compound & case & functional & remark & result \\
\hline
gaseous AlBr3(NHMe2) & name: tribromo(dimethylamine)aluminium & ωB97X-D3(BJ) & - & center-to-ligand Al-Br separation 2.270 Å; internuclear separation R(Al–N) 1.990 Å; smallest Br–Al–Br bond angle 114 degrees; maximum Br-Al-Br angle 116 degrees; Br–Al–N angle 103 degrees \\
gaseous IrCl(NH2) & name: amidochloroiridium & ωB97X-D3(BJ) & a ground state's spin is unsure & net atomic charge of iridium in the Hirshfeld scheme 0.17 e; net atomic charge of chlorine in the Hirshfeld scheme -0.21 e; net Hirshfeld charge on the amido (NH2) group 0.04 e; integrated spin density on the Ir atom (Hirshfeld partitioning) 1.00; integrated spin density on the Cl atom (Hirshfeld partitioning) 0.03; Hirshfeld ρ_spin(NH2) -0.03 \\
Cu(111) (clean surface) & reaction Ru(tmm)(CO)3 → Ru(CO)3* + tmm* (Ru(tmm)(CO)3 = tricarbonyl(trimethylenemethane)ruthenium) at a full inhibitor layer of butylphosphonic acid (bound by BuPO3H2 → PC4H10O3* + ½ H2; 5.4 per nm²), lateral cell area 1.48 nm², under 10 Pa of gas & transition-state theory on r2SCAN+rVV10 & not checked against measurements; a surface atom is drawn up, over an unknown barrier; from a constrained structure, not a true saddle; its electronic state is in doubt; the final products' energy is unknown; with estimated vibrations & log₁₀ of the net reaction rate per surface site (s⁻¹) at 150 °C, side reactions ignored -37.2; log₁₀ of the net reaction rate per surface site (s⁻¹) at 250 °C, side reactions ignored -30.2; log₁₀ of the net reaction rate per surface site (s⁻¹) at 350 °C, side reactions ignored -25.3 \\
non-crystalline Si3N4 functionalized with NH2 at 4.3 groups/nm² and NH at 4.3 groups/nm² & F atom (bonded to Cl; accepting an H bond from N; one of 3 alike) of intact adsorbed ClF3, adsorbed at a surface density of 0.86 × 10¹⁴ per cm² & r2SCAN ΔSCF on r2SCAN+rVV10 geometries & not checked against measurements; one small patch, and a learned potential made the glass; the surface is metastable, as it has a lower form; at best metastable, as a reacted form is lower & initial-state part of the F 1s shift (relative to F bonded to Cl in gaseous ClF3, 1.71 Å from its heavy neighbour) -2.07 eV \\